DFT results

WC predicts that the (11-20) face of CoPdNi2 (R3m, No. 160) (7.7 Å film) (remark: doubtful: it includes the strain energy of another functional's geometry) has a surface energy γ of 2.47 J/m².
MACE-MPA-0+D3(BJ) (machine-learned potential) predicts that the (1 1 0) face of Ti2Pt2InBi (I-42d, No. 122) (4.4 Å film) has a surface energy γ of 1.46 J/m².